Calculated properties

Formula, Space group, Case, Method, Density of states within about 0.2 eV of the Fermi level [states/eV per atom]
IrNi2Sr2, Immm, -, HSE06 hybrid DFT, 0.367
Nb3Zn2In, P4/mmm, on the lattice of Hf3Zn2In, r²SCAN-L, 0.564